Ti-Ir-Co compound TiIrCo₂ (space group P4/mmm)
functional: r2SCAN+SOC
density of states within about 0.4 eV of the Fermi energy: 0.985 states/eV per atom

BaSr (space group P-3m1), (10-10) surface, 11.0 Å film
functional: MS0
electron work function: 2.4 eV

omega-phase Ti(101̄1) slab, 15.9 Å thick layer
functional: HSE
electron work function: 4.0 eV
observed: Ti (P63/mmc): work function 4.16 eV (mean of literature values)

Zr₃GeO₈ (space group I4̄2m), palladium substituting for germanium, 1/4 substitution
functional: DD-PBE0
calculated widest band gap in the vicinity of the Fermi level: 3.431 eV
calculated energy gap between occupied and unoccupied states: 3.431 eV

Sc-Mn-Pt compound Sc₂MnPt₉ (space group P4/mmm), neutral interstitial oxygen atom, 24-site supercell
functional: PBEsol+DMFT
largest local d moment surviving at long times in the paramagnet: 3.905 Bohr magnetons
largest instantaneous d-shell moment m_inst: 4.003 Bohr magnetons

PtSTe (space group P2₁/m)
functional: GGA-PBEsol
average volume per atom: 21 Å3/atom

D019 WIr₃, iron substituting for tungsten, 1/6 substitution
functional: GAM
remark: doubtful: it includes the strain energy of another functional's geometry
substitution energy: 0.6 eV

SrMg₃SnN₄ (strontium magnesium tin nitride) (space group Cm), neutral nitrogen vacancy defect (site 4 of 4), 27-atom supercell, referenced to the pure elements
functional: HSE
remark: doubtful: it includes the strain energy of another functional's geometry
E_form: 2.7 eV